DFT results

Calculations on an I atom (bonded to 4 Cu of the surface; one of 2 alike) of reacted SiH2I2 (split into SiH2 (on Cu) and 2 × I (on Cu)) on bare Cu(100) (coverage 0.99 per nm²) with r²SCAN ΔSCF on r²SCAN+rVV10 geometries (remark: its lab check passed, but had no case like this; other products may be lower) yield a core-level I 3d5/2 binding energy (from the Fermi level, calibrated to one measured line) of 619.60 eV.